Calculations on the (0001) surface plane of Pt₃AuSb₈ (R-3) (11.3-Å-thick slab) with HISS yield a work function of 4.5 eV.
With HSE06, we obtain for the (100) surface plane of MgIn₂Ga₂ (P4/mbm) (10.8-Å-thick slab) a work function of 4.2 eV.
Calculations on the (001) surface of Ti4Pd (I4/mmm) (8.5 Å film) with r²SCAN+SOC yield a work function of 3.4 eV.
With HSE06, we obtain for the (100) surface plane of Ca₂ScCu₉ (C2/m) (8.2-Å-thick slab) a work function of 3.1 eV.
Calculations on the (110) surface of CuIn3 (P21/m) (3.5 Å film) with HSE06 yield a work function of 4.0 eV.
Calculations on a (10-10) film of LaPtPdIn (about 8 Å thick, with Lu for the outermost La) with HSE06 yield a work function of 3.9 eV.
With WC, we obtain for the (110) surface of AgInSn (F-43m) (4.7 Å film) a work function of 4.1 eV.
With LDA, we obtain for the (100) surface plane of Pb₃S₂Se (Immm) (10.5-Å-thick slab) a work function of 4.6 eV.
Calculations on the (100) surface plane of YCo₂P₂ (P4/nmm) (3.9-Å-thick slab) with r²SCAN yield a work function of 3.8 eV.
Calculations on the (110) surface plane of Nb₂CrRu (P4/mmm) (8.7-Å-thick slab) with r²SCAN (remark: doubtful: the cells may be in different spin or electronic states, so their differences needn't come from the stated change) yield a work function of 4.5 eV.
With BEEF-vdW, we obtain for the (110) surface of Mg5Pd4Ni (P4/mmm) (8.5 Å film) a work function of 4.1 eV.
With PBEsol, we obtain for the (100) surface of Ag8Sb (I4/mmm) (4.3 Å film) a work function of 4.2 eV.
Calculations on a (101) film of SrNi₄Sn₂ (~8 Å thick, outermost Ni replaced by Cu) with PBEsol yield a work function of 3.7 eV.
Calculations on the (10-10) surface plane of Sc₃Ru₃BP₂ (P-62m) (5.6-Å-thick slab) with HSE12s yield a work function of 3.6 eV.
With SOGGA, we obtain for the (110) surface plane of CrPd₈ (I4/mmm) (11.6-Å-thick slab) (remark: not the ground state) a work function of 5.0 eV.
Calculations on the (101) surface plane of Fe₂CoB₂ (P4/mbm) (3.8-Å-thick slab) with HSE06 (remark: doubtful) yield a work function of 4.5 eV.